First-principles data

At the DD-RSH-CAM level, CsRb<sub>3</sub>O<sub>4</sub> [C2, no. 5] shows a calculated E<sub>gap</sub> of 5.89 eV.